formula & space group & functional & density of states within about 0.4 eV of the Fermi level [states/eV per atom] \\
\hline
alpha-tin monoxide & P4/nmm, tetragonal & DFT-r2SCAN & 0.039 \\